compound, case, functional, remark, result
Si0.5Ge0.5(100)(2×1) surface with one hydrogen atom bonded to each end of every dimer, "F atom (bonded to Si of the surface; F-surface Si 1.62 Å; one of 2 alike) of reacted ClF3 (split into Cl (on Si) and 3 × F (on Si)), coverage 0.82 per nm²", PBEsol ΔSCF on r²SCAN+rVV10 geometries, not checked against measurements; one random arrangement of the alloy; other products may be lower, F 1s binding energy minus the mean 1s binding energy of the inequivalent F atoms bonded to Cl in gaseous ClF3 -3.05 eV
cleavage of the ScCl2–Cl bond in gas-phase ScCl3, -, r²SCAN-D4//ωB97X-D3(BJ), not checked against measurements, 0 K bond dissociation energy 5.28 eV